Simulation summary

[HISS] trigonal SnSeTe (P-3m1), +3% biaxial strain in (0001), no Poisson relaxation: calculated energy band gap = 0.00 eV
[DFT-PBEsol] cubic Sc4CuRu3 (Im-3m): heat of formation = -0.48 eV atom⁻¹